{"compound": "zinc-blende CdTe", "space_group": "F-43m", "system": "Ge replacing Cd (GeCd), charge 0, atom: Te with 3 Cd at 2.84 Å and 1 Ge at 2.89 Å, 2.9 Å from the defect", "method": "r2SCAN", "net Bader charge on Te in the ground state [e]": -0.58, "change in Te Bader charge relative to the perfect crystal [e]": 0.02}
{"compound": "monoclinic HfO2", "space_group": "P21/c", "system": "Nb–Y defect pair (NbHf–YHf), charge 0, atom: O with 1 Nb at 1.89 Å, 1 Hf at 2.17 Å and 1 Y at 2.24 Å, 1.9 Å from the defect", "method": "r²SCAN ΔSCF", "remark": "such values missed their lab check", "O 1s core-level shift relative to the same site in the perfect crystal [eV]": 0.17, "O 1s BE shift referenced to the mean over O sites in the pristine host [eV]": -0.08, "O 1s initial-state CLS vs. the equivalent site in defect-free bulk [eV]": 0.43, "final-state term of the O 1s CLS (referenced to the equivalent site in the defect-free bulk) [eV]": -0.26}
{"compound": "the aqueous cleavage of the Zn-O bond of Zn(OH)(H2O)2-OZn(OH)(H2O)2 (a cluster model of an oxide of In, Ga, Zn or Sn, such as IGZO or ITO) by water (helped by NH3)", "system": "3 further explicit waters, etchant at 1 mol/L, hydrolysis", "method": "ωB97M-V/SMD//B3LYP-D4", "remark": "this method missed its lab check; the metal has fewer neighbors than in many solids, so may react far more easily than its film; the metal may hold too few waters; ωB97M-V's barriers on metals are below measured ones; forms with a further bridge, which can be much lower, were left out", "ΔG‡ at 25 °C (maximum rise in G from the reactants or any prior on- or off-path minimum) [kJ/mol]": 57.3, "log₁₀(k_TST/s⁻¹) per bond (25 °C, [etchant] = 1 M)": 2.8}
{"compound": "intermediate formed when TaHI4 undergoes gas-phase ligand exchange with AlH3 to yield TaH2I3 and AlH2I", "system": "S = 0, new bonds formed and old bonds not yet broken", "method": "ωB97X-D3(BJ)", "r_Ta–I (bond cleaved in the reaction) [Å]": 2.82, "Mayer bond order (MBO) of the Ta–I bond cleaved during the reaction": 0.71, "r_Al–H (bond cleaved in the reaction) [Å]": 1.70, "Mayer bond order (MBO) of the Al–H bond cleaved during the reaction": 0.39, "distance between the Ta and H atoms that become bonded in the reaction [Å]": 1.86, "Mayer bond index of the Ta-H bond that the reaction creates": 0.51}
{"compound": "gaseous SiH(OH)", "system": "name: hydrido(hydroxo)silicon", "method": "binary-encounter-Bethe (BEB) theory on G0W0 levels//ωB97X-D3(BJ)", "remark": "not checked against measurements", "electron-impact total ionization cross section (TICS) at 70 eV [Å²]": 5.92, "electron-impact total ionization cross section (TICS) at 100 eV [Å²]": 5.66, "electron-impact total ionization cross section (TICS) at 200 eV [Å²]": 4.42, "electron-impact total ionization cross section (TICS) at 500 eV [Å²]": 2.56, "electron-impact total ionization cross section (TICS) at 1000 eV [Å²]": 1.55}
{"compound": "wurtzite AlN", "space_group": "P63mc", "system": "Ga on Al's site next to Hf on Al's site, charge +1", "method": "r2SCAN", "remark": "such values missed their lab check, which had only other elements", "Al 2p binding energy shift from the defect-free crystal in the initial-state approximation, for one atom 3.9 Å from the defect centre (lower value of 2 site types at this distance) [eV]": 0.34, "initial-state Al 2p core-level binding energy shift relative to the pristine crystal for an atom 3.9 Å from the defect center (higher value of 2 inequivalent site types at that distance) [eV]": 0.55, "Al 2p BE(defective) − BE(pristine), initial state only, 2-atom mean for the lower-valued of 2 kinds of site at 4.5 Å from the defect centre [eV]": 0.28, "aluminum 2p initial-state chemical shift in binding energy, referenced to the perfect lattice and averaged over the 2 atoms in the higher-valued of 2 distinct sets lying 4.5 Å from the centre of the defect [eV]": 0.54}
{"compound": "fluorinated anatase TiO2(101), with 10.3 F per nm²", "system": "reaction Ti(HCOO)2* + 2 F* → Ti vacancy + TiF2(HCOO)2(g) at a top Ti atom (originally bonded to 4 O and 2 F), in-plane supercell area: 1.16 nm2", "method": "ωB97M-V//r²SCAN+rVV10", "remark": "not checked against measurements", "etch product desorption energy [eV]": 3.52}
{"compound": "alpha-Al2O3", "space_group": "R-3c", "system": "Ca on Al's site next to Si on Al's site, charge +1, spin 1/2, about C1 symmetry, nucleus: Ca with 6 O at 2.06 to 2.36 Å, part of the defect, 4.07 Å from the atom with the most spin", "method": "HSE06", "remark": "the isotropic part lacks core polarization", "smallest-magnitude principal value of the ⁴³Ca hyperfine tensor [MHz]": -8.64, "⁴³Ca hyperfine tensor eigenvalue of intermediate absolute value [MHz]": -8.65, "⁴³Ca hyperfine tensor eigenvalue of largest absolute value [MHz]": -19.1}
{"compound": "the reaction Ru(PhEt)* → Ru(cyclo[C(CH2CH2)CHCHCHCHCH])* + H* on Ru(10-15) precovered with 13.3 O per nm²", "system": "1.35 nm² cell, PhEt: ethylbenzene", "method": "RPBE//rev-vdW-DF2", "remark": "the layer rearranges into a higher form than its reference, and a lower one may exist; the surface itself rearranges; the search may have missed a lower arrangement of the layer", "reverse barrier height, Eb,rev, from products at infinite separation on the surface [eV]": 1.13}
{"compound": "SiF2 adsorbed on Mo/Si-terminated tetragonal MoSi2(110)", "method": "r²SCAN+rVV10//rev-vdW-DF2", "remark": "the same calculation in rev-vdW-DF2 missed its lab check on binding energies", "adsorption Gibbs free energy ΔG_ads(T, p) at T = 200 °C and p = 10 Pa, harmonic approximation [eV]": -1.19, "adsorption Gibbs free energy ΔG_ads(T, p) at T = 300 °C and p = 10 Pa, harmonic approximation [eV]": -0.95, "adsorption Gibbs free energy ΔG_ads(T, p) at T = 400 °C and p = 10 Pa, harmonic approximation [eV]": -0.71}
{"compound": "Hf(CH3O)(MeCp)(CH3) adsorbed on Si-terminated HfSi(210) (axes b < c < a)", "method": "rev-vdW-DF2", "q_ads (Bader) [e]": 0.04, "ΔΦ upon adsorption (1 adsorbate per 2.14 nm²) [eV]": -0.60, "maximum harmonic vibrational wavenumber of the adsorbate [cm^-1]": 3151}
{"compound": "amorphous SiO2 slab bearing 4.1 OH per square nanometer of surface", "system": "band of the O-H stretch of hydrogen-bonded OH bonded to Hf and Si (one mode per cell) at the reacting site after the step O-H* + (O)2Hf(NEtMe)2* → (O)3Hf(NEtMe)* + HNEtMe (earlier: Hf(NEtMe)4 binds at O-H and loses NEtMe as HNEtMe, then the grafted group loses NEtMe as HNEtMe to another O-H), slab model with a cell area of 1.5 nm²", "method": "r²SCAN+rVV10", "remark": "such values missed their lab check in r2SCAN+rVV10; one small patch, and a learned potential made the glass; the product may have lower forms; rough for a hydrogen-bonded group", "Morse-corrected vibrational frequency [cm^-1]": 3360}
{"compound": "bixbyite In2O3", "space_group": "Ia-3", "system": "N replacing O (NO), charge +2, spin 1/2, about C1 symmetry, nucleus: N with 1 O at 1.39 Å and 3 In at 2.29 to 2.32 Å, part of the defect and with the most spin", "method": "PBEsol on HSE06 geometries", "a_iso(¹⁴N) [MHz]": 18.7, "dipolar hyperfine coupling T of ¹⁴N (A∥ = A_iso + 2T) [MHz]": 29.1, "e²Qq/h (¹⁴N) [MHz]": -5.83, "net spin within the atom's Voronoi cell [electrons]": 0.574}
{"compound": "nitrogen substituting for oxygen together with added hydrogen near the amorphous HfO2/amorphous InGa3Zn2O8 interface", "system": "d_int = 2.3 Å (in a-InGa3Zn2O8, from interface #1)", "method": "HSE06", "remark": "one site in one model; the glass itself may hold the carrier; the passivant doesn't stay bonded at the defect; includes a wider rearrangement of the stack; its depth differs with its charge; this method missed its lab check", "+6/+5 CTL referenced to the VBM of amorphous InGa3Zn2O8 [eV]": 0.90, "+5/0 CTL referenced to the VBM of amorphous InGa3Zn2O8 [eV]": 1.96}
{"compound": "V2AlC", "space_group": "P63/mmc", "system": "Ta migration by the vacancy mechanism, on Al's site, paired with a vacancy of Al", "method": "RPBE on r²SCAN geometries", "remark": "not checked against measurements", "impurity–vacancy binding energy (positive if attractive) [eV]": 0.00}
{"compound": "gaseous Pt(NH2)2F4", "method": "PW6B95-D3(BJ)//ωB97X-D3(BJ)", "remark": "spin-contaminated; a species has a lower, rearranged form", "ET − ES [kJ/mol]": 7.0}
{"compound": "lone Pt adatom on Pt(111) strained biaxially by +3%", "method": "r²SCAN+rVV10", "remark": "not checked against measurements; the slab's magnetism may be an artefact", "hopping barrier along the easiest diffusion direction [eV]": 0.492}
{"compound": "H-covered diamond(001)-2×1", "system": "reaction NH2(g) + H* → NH3(g) (abstraction by a radical) at a surface C atom, 1.01 nm² cell", "method": "r²SCAN+rVV10", "d(N–H) at the TS (bond formed) [Å]": 1.34, "d(C–H) at the TS (bond cleaved) [Å]": 1.28, "lower bound on the magnitude of the imaginary frequency at the transition state [cm^-1]": 1266}
{"compound": "gas-phase reaction Mo(MeCp)(CO)(NO) + SiH3NHSiH3 → MoH(N(SiH3)2)(MeCp)(CO)(NO)", "system": "second reactant: a molecular model of an imide bridge; surface modeled: silicon nitride", "method": "ωB97X-D3(BJ)", "remark": "the path may end in a higher isomer of the product", "distance in the product between the formerly bonded H and N atoms [Å]": 3.57, "Mayer bond order of the broken H-N bond in the product": 0.00, "new Mo–H bond length in the product [Å]": 1.69, "Mayer bond order of the new Mo-H bond in the product": 0.76, "new Mo–N bond length in the product [Å]": 2.11, "Mayer bond order of the new Mo-N bond in the product": 0.72}
{"compound": "MoF6* → MoF5* + F* on Mo(110) precovered with 3.6 CH3/nm²", "system": "periodic surface cell of 1.12 square nanometres", "method": "harmonic transition-state theory on optB88-vdW//rev-vdW-DF2", "remark": "the same calculation in rev-vdW-DF2 missed its lab check on clean surfaces' barriers; it may split as it lands; the saddle is mainly another motion than the bond's breaking; may be too fast, as any rise to the separated fragments isn't counted; further bonds break past the saddle", "log10(k1/s⁻¹), forward step, T = 200 °C": 6.6, "log10(k1/s⁻¹), forward step, T = 300 °C": 7.6, "log10(k1/s⁻¹), forward step, T = 400 °C": 8.4}
{"compound": "amorphous In-Zn oxide (In:Zn = 5:1)", "system": "In atom (bonded to 5 O; to 4 O without the defect; 3.43 Å from the defect) at interstitial H (charge +1; as a hydroxyl; nearest metals In at 2.6 Å, In at 2.7 Å, In at 2.8 Å, In at 2.9 Å and In at 3.0 Å)", "method": "r2SCAN", "remark": "such values missed their lab check, which had only other elements; a learned potential made the glass", "¹¹⁵In nuclear quadrupole coupling constant (C_Q) [MHz]": 305, "electric-field-gradient (EFG) asymmetry η": 0.51}
{"compound": "amorphous oxide with a metal composition of In:Ga:Zn = 1:2:1", "system": "O atom (bonded to 1 In, 1 Ga and 1 Zn; 2.62 Å from the defect) at interstitial H (charge -1; as H on metal; nearest metals Ga at 1.6 Å, Zn at 2.6 Å, Ga at 2.8 Å, Zn at 2.9 Å and In at 3.0 Å)", "method": "r2SCAN", "remark": "not checked against measurements; a learned potential made the glass; usually not the lowest form at this charge; includes a lasting rearrangement of the glass; without the cell's charged background, about 0.2 eV higher per unit of positive charge; with the core hole its sign may differ", "O 1s binding energy shift in the initial-state approximation, relative to the O mean in the pristine film [eV]": -0.46, "initial-state O 1s core-level binding energy shift relative to the same atom in the defect-free structure [eV]": -0.07}
{"compound": "gas-phase protolysis Ni(CH2CHCH2)Cp + CH3CH(CH3)OH → Ni(CH3CH(CH3)O)Cp + CH3CHCH2", "method": "PW6B95-D3(BJ)//ωB97X-D3(BJ)", "remark": "the same calculation in ωB97M-V missed its lab check on activation energies", "TS enthalpy relative to isolated reactants (triplet surface, T = 298 K) [kJ/mol]": 60.5}
{"compound": "FE Hf0.5Zr0.5O2(111) (Pca2_1) between (111)-oriented platinum plates with no voltage across them", "system": "6 cation planes thick, ordered alloy, fcc Pt strained to fit the film, abrupt single-domain model, polarization counted from cubic fluorite, with Y in place of all the outermost cations and 1/2 O removed for each outermost cation at its top interface, polarized away from the top interface", "method": "RPBE on r²SCAN+rVV10 geometries", "remark": "not checked against measurements; an electrode reconstructed in the reference capacitor", "Δ(E_CBM − EF) at the top interface relative to the stoichiometric termination [eV]": 0.94}
{"compound": "(100) face of MgO with no adsorbed species", "system": "one impact of a neutral 15 eV Ar atom, incident along the normal, aimed at a point 0.1 Å from the highest Mg atom, on a line that passes 0.10 Å from Mg at the top and 0.09 Å from O 2.1 Å below the top, slab at 0 K", "method": "r²SCAN molecular dynamics", "remark": "not checked against measurements; the total energy wasn't well conserved; one trajectory, not a mean", "kinetic energy retained by the reflected argon [eV]": 3.33, "percentage of initial kinetic energy retained by the reflected argon [%]": 22.2}
{"compound": "wurtzite GaN", "space_group": "P63mc", "system": "Fe–In defect pair (FeGa–InGa), total magnetic moment 5 μB for q = 0 and 4 μB for q = -1, metastable configuration at q = -1", "method": "HSE06", "generalized coordinate change ΔQ, charge states 0/-1 [amu^½ Å]": 0.94, "largest shift in atomic position between the relaxed 0 and -1 charge states [Å]": 0.08}
{"compound": "amorphous In-Zn oxide (In:Zn = 1:5)", "system": "Zn atom (bonded to 3 O and 1 H; to 4 O without the defect; 1.75 Å from the defect) at interstitial H (charge -1; as H on metal; nearest metals Zn at 1.7 Å, Zn at 1.7 Å, Zn at 1.7 Å, Zn at 3.3 Å and Zn at 3.4 Å)", "method": "HSE06 on r²SCAN geometries", "remark": "such values missed their lab check; a learned potential made the glass; usually not the lowest form at this charge; the sign means little, as η is near 1", "QCC C_Q for Zn-67 [MHz]": -20.0}
{"compound": "EtOH adsorbed on bare Si(111), with adatoms and rest atoms (2×2)", "system": "coverage 0.65 per nm², intact", "method": "r²SCAN+rVV10", "adsorbate net charge from Bader analysis [e]": -0.02, "vacuum-level change caused by the adsorbate [eV]": -1.02}
{"compound": "zinc-blende BP", "space_group": "F-43m", "system": "Cd replacing B (CdB)", "method": "HSE06", "remark": "not converged with the cell's size; not checked against measurements", "300 K emission peak width (FWHM) for capture of a CBM electron by the 0 charge state [eV]": 0.25}
{"compound": "Zn interface diffusion at the Cu(111) ∥ Ru(0001) CSL interface", "system": "13:12 surface cells in registry, relative rotation 16.1°, ruthenium strained by -2.7% and -2.7%", "method": "PBEsol", "remark": "the same calculation in r2SCAN missed its lab check; an idealized interface", "relative energy of substitutional Zn, referenced to the most stable Zn state there [eV]": 0.00, "energy of substitutional Zn paired with an Cu-site vacancy, relative to the lowest-energy Zn state there [eV]": 0.86, "Zn interstitial(cy) energy relative to the Zn ground-state configuration there [eV]": 2.06}
{"compound": "β-Ga2O3", "system": "In–O defect pair (In_{Ga}–O_{i}), charge -1, spin 1/2, on the Ga site with 6 O at a mean 2.00 Å, about C1 symmetry, nucleus: In with 7 O at 2.10 to 2.29 Å, part of the defect, 2.29 Å from the atom with the most spin", "method": "DD-PBE0 on HSE06 geometries", "remark": "this charge is never the stable one", "¹¹⁵In nuclear quadrupole coupling constant [MHz]": 134, "net spin within the atom's Voronoi cell [electrons]": -0.007}
{"compound": "TiO2-ended tetragonal SrTiO3(001) after HF adsorption at 7.4 per nm² on the bare surface", "system": "removal of one surface atom as SrF2(g), in-plane supercell area: 1.21 nm2", "method": "r²SCAN+rVV10", "remark": "not checked against measurements; a rebuilt layer, which a real surface needn't reach; an upper bound", "E_removal (easiest site found, any ligands from the surface) [eV]": 5.58}